DFT results

At the SevenNet-0 (machine-learned potential) level, Mg4Rh2CoAu (R-3m, No. 166) shows a lowest zone-center optical phonon frequency (negative if imaginary) of 71.08 1/cm.

According to SevenNet-l3i5 (machine-learned potential), Au2Ag3 (I4/mmm, No. 139) has a lowest zone-center optical phonon frequency (negative if imaginary) of 41.61 1/cm.

At the MACE-MPA-0 (machine-learned potential) level, Sc4SiO8 (C2/m, No. 12) shows a lowest zone-center optical phonon frequency (negative if imaginary) of -216.2 1/cm.

At the BEEF-vdW level, Na3VTe4 (R3m) shows a lowest zone-center optical phonon frequency (negative if imaginary) of 61.52 1/cm.

According to MACE-MPA-0+D3(BJ) (machine-learned potential), Cu2SrCaMg2Si2N6 (C2) has a lowest zone-center optical phonon frequency (negative if imaginary) of 92.56 1/cm.

At the DFT (LDA) level, 1T-HfTe2 shows a lowest zone-center optical phonon frequency (negative if imaginary) of 106.3 1/cm.

According to rVV10, C18H12N2O2 (C2, No. 5) (remark: doubtful: the cell isn't fully relaxed) has a lowest zone-center optical phonon frequency (negative if imaginary) of 52.30 1/cm.

According to SevenNet-0 (machine-learned potential), Li2PbNb2O7 (I4/mmm, No. 139) has a lowest zone-center optical phonon frequency (negative if imaginary) of -129.4 1/cm.

At the MACE-MPA-0 (machine-learned potential) level, Sr4Hg5La (P4/mmm, No. 123) shows a lowest zone-center optical phonon frequency (negative if imaginary) of 24.46 1/cm.

According to DFT-r2SCAN, Yb2PdAuSb2 (P-4m2, No. 115) has a lowest zone-center optical phonon frequency (negative if imaginary) of 60.84 1/cm.

At the MACE-MPA-0 (machine-learned potential) level, potarite (PdHg) (P4/mmm, No. 123) shows a lowest zone-center optical phonon frequency (negative if imaginary) of 110.6 1/cm.

According to DFT-PBEsol, LaAu4Al3 (P4/mmm, No. 123) has a lowest zone-center optical phonon frequency (negative if imaginary) of 37.82 1/cm.

According to PET-MAD-S 1.6+D3(BJ) (machine-learned potential), AgCN (P6mm, No. 183) (remark: doubtful: it relaxed to a cell whose proportions differ from the given one's by over 8%) has a lowest zone-center optical phonon frequency (negative if imaginary) of 154.8 1/cm.

According to DFT-PBEsol, ZrRuFeSi (F-43m, No. 216) has a lowest zone-center optical phonon frequency (negative if imaginary) of 236.3 1/cm.

According to SevenNet-l3i5 (machine-learned potential), VNiGe (P-62m) has a lowest zone-center optical phonon frequency (negative if imaginary) of 75.87 1/cm.

At the MACE-MPA-0+D3(BJ) (machine-learned potential) level, CsNaO8BrCl (R3m) shows a lowest zone-center optical phonon frequency (negative if imaginary) of 51.01 1/cm.

According to PET-OMat-S (machine-learned potential), Al3NiS6 (R-3, No. 148) has a lowest zone-center optical phonon frequency (negative if imaginary) of 155.3 1/cm.

According to MACE-MPA-0 (machine-learned potential), Ca4AgTiN2 (Amm2, No. 38) has a lowest zone-center optical phonon frequency (negative if imaginary) of -33.63 1/cm.

At the DFT-PBEsol level, Zr2Ti2Au (Cmmm) shows a lowest zone-center optical phonon frequency (negative if imaginary) of 48.47 1/cm.

According to SevenNet-l3i5 (machine-learned potential), SrAl2SnO6 (P4/mmm, No. 123) has a lowest zone-center optical phonon frequency (negative if imaginary) of -229.5 1/cm.

At the SevenNet-0 (machine-learned potential) level, Y2ScBiS6 (C2/m, No. 12) shows a lowest zone-center optical phonon frequency (negative if imaginary) of 47.72 1/cm.

According to MACE-MPA-0 (machine-learned potential), Li2HgSiSe4 (I-42m, No. 121) has a lowest zone-center optical phonon frequency (negative if imaginary) of 41.02 1/cm.

According to Stillinger-Weber (force field), Cd5HgSTe5 (Pmm2, No. 25) has a lowest zone-center optical phonon frequency (negative if imaginary) of 32.78 1/cm.

At the PET-OMat-S+D3(BJ) (machine-learned potential) level, AsSeBr (P3m1, No. 156) shows a lowest zone-center optical phonon frequency (negative if imaginary) of 84.63 1/cm.